Calculated properties

Formula & Symmetry & System & Theory & Remark & Result \\
\hline
orthorhombic TaNb2Mo3(010) surface & Amm2 & 6.4 Å thick & r2SCAN & - & specific surface energy 3.3 J m⁻² \\
monoclinic Y3Sc4AlN8 & P2 & neutral aluminum-on-scandium antisite defect (site 4 of 4), 32-site supercell & HSE06 & - & calculated max. energy gap near E_F 1.371 eV; calculated energy of the lowest unoccupied state relative to the highest occupied state 1.371 eV \\
T′-La2CuO4 & I4/mmm & Rh substituting for Cu, 1 in 5 & r²SCAN+D3(BJ)-ATM & doubtful: the run may have ended in a false, metastable or unconverged electronic or spin state & ΔE_sub 0.5 eV \\
tetragonal ordered Sc0.2In0.8N(100) surface & I4/m & 10.9 Å thick & PBEsol & - & work function φ 4.4 eV \\
triclinic LuSc5IrO12 & P1 & - & HSE06 & - & heat of formation -3.1 eV per atom \\
RbMo3Se3 & P63/m & (10-10) surface, 8.0 Å film & PET-MAD-S 1.6 (machine-learned potential) & - & specific surface energy 0.2 J m⁻² \\
monoclinic CsMgTlTe2(010) surface & C2/m & 9.4 Å thick & HSE06 & - & calculated VBM–CBM gap 2.5 eV \\
orthorhombic AgCu7 & Fmmm & gold substituting for copper (site 2 of 3), 1-in-28 replacement & r2SCAN & - & DOS within ~0.4 eV of E_F 0.284 states/eV per atom \\
tetragonal Y4BiTe3 & I4/mmm & neutral yttrium vacancy (next to 1 Bi and 5 Te), 40-site supercell & TM & - & DOS within ~0.4 eV of E_F 0.480 states/eV per atom \\
tetragonal Sr2Pt4GaAl3 & P-4m2 & neutral aluminum vacancy (5-fold site), 30-site supercell & r²SCAN+D3(BJ)-ATM & - & DOS within ~0.4 eV of E_F 0.431 states/eV per atom \\
trigonal Ga3As2Sb(10-10) surface & P31m & 18.5 Å thick & HSE06 & - & calculated minimum direct energy gap 1.129 eV \\
monoclinic LiAuP2 & Cc & - & M08-HX & - & calculated max. energy gap near E_F 2.527 eV; calculated energy of the lowest unoccupied state relative to the highest occupied state 2.527 eV \\
Pt4Pd3Al & C2/m & Ga substituting for Al, 1 in 4 & optB88-vdW & - & DOS within ~0.4 eV of E_F 0.959 states/eV per atom \\
cubic Rh2CoAl & Fm-3m & - & SevenNet-l3i5 (machine-learned potential) & - & wavenumber of the lowest-lying optical phonon at the Brillouin zone centre (negative if imaginary) 155.3 1/cm \\
trigonal Sr2MgS3(10-10) surface & P-3m1 & 7.0 Å thick & LDA & - & electron affinity (EA) 2.6 eV \\
orthorhombic LaCuO3 & Ama2 & - & r²SCAN+rVV10 & - & harmonic average of the effective mass of holes over crystal directions 4.918 m_e \\
monoclinic NbTi2SnS8 & C2 & zirconium substituting for titanium (site 1 of 2), 1-in-8 replacement & r2SCAN & doubtful: it includes the strain energy of another functional's geometry & ΔE_sub -0.7 eV \\
tetragonal BaAu2GaSi(100) surface & P4/nmm & 4.5 Å thick & HSE06 & doubtful & work function φ 2.9 eV \\
rhombohedral Cs2K2CdP2 & R-3m & - & SevenNet-0 (machine-learned potential) & - & elastic stiffness constant C44 5.86 GPa; ν_H 0.307; polycrystalline longitudinal sound velocity 2.531 km s⁻¹; shear sound speed (polycrystalline) 1.336 km s⁻¹; Debye characteristic temperature from elastic data 127.5 K \\
monoclinic Hg2ZnSeTe2 & Cm & - & PBEsol & - & atomic volume 30 A^3/atom \\
tetragonal MnRh5In4(110) surface & P4/mmm & 4.5 Å thick & HSE06 & - & magnetic moment per atom 0.5 μB/atom \\
orthorhombic Co4Pd3(100) surface & Immm & 6.5 Å thick & PBEsol & - & mean nearest-neighbour distance 2.445 Å; separation of the film's two opposite outermost atomic planes 5.438 Å; minimum interatomic distance 2.333 Å \\
pyrite-type ruthenium dioxide & - & scandium substituting for ruthenium, 1-in-8 replacement & HSE06 & - & DOS within ~0.4 eV of E_F 0.271 states/eV per atom \\
MgCoCuO3 & Pmn21 & - & LDA & doubtful: it includes the strain energy of another functional's geometry & excess enthalpy over a mechanical mixture of Pmmn MgCu2O3 and Pmmn MgCo2O3 1.791 meV/atom \\
trigonal MgYPt2Si2(11-20) surface & P-3m1 & 6.3 Å thick & r2SCAN & - & specific surface energy 1.5 J m⁻² \\
cubic SiC2N4 & Pn-3m & iridium substituting for silicon, 1-in-8 replacement & r2SCAN & - & ΔE_sub 8.6 eV \\
orthorhombic Ti3Ag3Au & Cmcm & - & MACE-MPA-0 (machine-learned potential) & - & G_VRH 34.47 GPa; Young's modulus (Voigt–Reuss–Hill average) 94.18 GPa; max. Γ phonon freq. (computed cell) 255.9 1/cm; excess enthalpy over a mechanical mixture of I4/mmm Ti3Au4 and I4/mmm Ti3Ag4 -9.713 meV/atom; ν_H 0.366; polycrystalline longitudinal sound velocity 4.235 km s⁻¹ \\
vacancy-ordered double perovskite rubidium hexachlorozirconate(111) surface & - & 11.7 Å thick & HSE06 & - & electron affinity (EA) 2.8 eV \\
trigonal Y3CoAl3Si2 & P31m & neutral silicon vacancy, 27-site supercell & r2SCAN & - & mean radial shift ⟨Δr⟩ of the defect's first neighbours (negative if inward) 0.006 Å; greatest distance moved by any host atom 0.079 Å \\
rhombohedral gallium(II) sulfide & R-3m & copper substituting for gallium, 1-in-14 replacement & rVV10 & - & ΔE_sub 1.4 eV \\
CaLa9Y2 & P4/mmm & - & HSE06 & - & DOS within ~0.4 eV of E_F 1.241 states/eV per atom \\
rhombohedral MgGa2HfO6 & R3 & neutral magnesium-on-gallium antisite defect (site 1 of 2), 40-site supercell & MS-PBEl & - & net spin magnetization integrated over the cell 1 Bohr magnetons; largest atomic spin magnetic moment 0.112 Bohr magnetons \\